Computed values

Formula  Symmetry  System  Method  Remark  Result  experimental value
ordered Hf₃Ta₀.₅Nb₀.₅Al₂  C2/m  -  HSEsol  -  volume 18.7 Å3/atom  -
AgScBaTe₂Se  Cmcm  -  r2SCAN+D3(BJ)-ATM  -  electron band mass 0.60 m0  -
PdPtSi₄  P4/mmm  at a pressure of 5 GPa  HSE  without LO-TO splitting  highest Γ-point phonon frequency 429 1/cm  -
LuInSe2  R3m  -  GGA-PBEsol  -  volume 26.3 Å3/atom  -
V₂BaF₆  P3̄1m  -  M06-SX  not the ground state  volume 16.4 Å3/atom  -
BeZnS2  Pmn21  -  GGA-PBEsol  -  lowest optical phonon frequency at Γ (imaginary shown as negative) 85.65 1/cm; mean electronic dielectric constant ε∞ 5.763; orientationally averaged refractive index in the long-wavelength limit 2.401  -
chalcopyrite GaCuS₂  -  (001) biaxial strain, ε = -1.5%  HSE  -  a-axis lattice constant 5.285 Å; cell parameter along the c axis 10.71 Å; calculated density 4.381 g cm⁻³; mean nearest-neighbour distance 2.293 Å; shortest center-to-vertex distance in the S coordination polyhedron 2.287 Å; distance from sulfur to the furthest atom in its first coordination sphere 2.311 Å  unstrained GaCuS2 (chalcopyrite, I-42d): a = 5.36, c = 10.49 Å (298 K); unstrained GaCuS2 (gallite, chalcopyrite type, I-42d): density 4.37 g/cm³ (from X-ray cell)
GaRh₂V  P4/mmm  -  PET-MAD-S 1.6 (machine-learned potential)  -  lowest optical phonon frequency at Γ (imaginary shown as negative) 98.29 1/cm  -
AgTl4AlSe8  P-42m  -  HSE  -  volume 29.8 Å3/atom  -
AgCo₂Ti₃  P4/mmm  -  GGA-PBEsol  -  total magnetic moment per atom 0.31 μ_B/atom  -
GaRhFeZr  F4̄3m  at a pressure of 6 GPa  MS-B86bl  -  volume 14.2 Å3/atom  -
ScIn2AuO6  P-1  -  r²SCAN  -  calculated band-gap energy 2.07 eV  -
Ga₄LaSr  I4̄m2  -  r²SCAN  -  ρ0 × λ (∥ c) 26.63 10⁻¹⁶ Ω m²  -
ordered Ba₀.₅Sr₀.₅SbO₂Cl  Amm2  -  MACE-MPA-0+D3(BJ) (machine-learned potential)  without LO-TO splitting  highest Γ-point phonon frequency 590 1/cm  -
AlNiLa  C2/m  -  vdW-DF2  -  DOS within ~0.2 eV of EF 0.519 states/eV per atom  -
Ag₂MgSiS₄  I4̄2m  at a pressure of 2 GPa  PET-OMat-S+D3(BJ) (machine-learned potential)  -  volume 20.6 Å3/atom  -